Calculated properties

trigonal RbGeVCl6 (#149), (11-20) face, 13.0 Å film by DFT-LDA => magnetic moment 0.22 μ_B/atom